First-principles data

hexagonal Hf2 N2 S1 in P63/mmc, No. 194 | PET-OMAD-S (machine-learned potential) | K_0 175 GPa
cubic Ir3 Nb1 in Pm-3m, No. 221 | PET-OMAD-S (machine-learned potential) | K_0 304 GPa